Q: What does r2SCAN+rVV10 give for SrCCl in P-3m1?
A: The calculated density is 2.12 g/cc and the energy of cohesion is 4.54 eV per atom.

Q: What does r2SCAN+rVV10 give for BaPd(311) in Fm-3m?
A: The surface energy per unit area is 0.55 J m⁻².

Task: estimate the r2SCAN+rVV10 result for the (001) surface of ThOTe in P4/nmm.
Answer: surface energy per unit area 0.28 J m⁻²

Q: What does r²SCAN give for CrIr(101) in Pmma (spin-paired calculation)?
A: The surface energy per unit area is 3.02 J m⁻².

Task: estimate the DD-RSH-CAM result for ScGaCO in R3m.
Answer: calculated DD-RSH-CAM band gap 2.08 eV

Q: What does HSE06 give for CaY2O4 in Fd-3m?
A: The calculated energy band gap is 5.80 eV.

Q: What does r²SCAN give for Si: the Si(001) surface with 1 N and 3 H added, structure 36ee19?
A: The total energy change from the initial state is -2.71 eV.

Q: What does r²SCAN give for TiNbPd8 in Amm2?
A: The E_form is -0.47 eV per atom.

Q: What does r2SCAN give for Ag(100)|NiO|NiO|NiO at +0.2% strain?
A: The Φ is 3.81 eV, the E_order is 131 meV, the stress in the film is 5.90 N/m and the ideal work of adhesion is 0.979 J m⁻².

Task: estimate the r²SCAN result for Rh3TlC(100) in Pm-3m (remark: on the Rh2C side of (100), with the saddle 0.24 eV below the gas).
Answer: kinetic barrier to dissociative adsorption of H2 gas with the r2SCAN meta-GGA 0.00 eV

Task: estimate the r²SCAN result for Er3Cu4Si4(121) in Immm (remark: on (121), nearest to Cu and Si).
Answer: E_ads(dissociated CH4, adjacent fragments, r2SCAN) 0.11 eV

Task: estimate the r²SCAN result for MnBi2 in I4/mcm.
Answer: E_form 0.09 eV per atom